Crystal & Case & Functional & Remark & Initial-state contribution to the O 1s binding energy shift from the average over O atoms in the defect-free film [eV] & Initial-state oxygen 1s core-electron binding energy minus that of the same atom without the defect [eV] \\
\hline
InGaZnO$_{4}$ (amorphous) & O atom (bonded to 1 In, 2 Ga and 1 Zn; 3.64 Å from the defect) at interstitial H (charge -1; as a hydroxyl; nearest metals Ga at 2.5 Å, In at 2.7 Å, In at 2.9 Å, In at 2.9 Å and Zn at 3.0 Å) & r²SCAN & not checked against measurements; a learned potential made the glass; it may ionize in a larger cell; metals trap two of the electrons, and in HSE06 such forms are almost never as stable as charge +1; includes a lasting rearrangement of the glass; without the cell's charged background, about 0.2 eV higher per unit of positive charge; with the core hole its sign may differ & 0.72 & 0.44 \\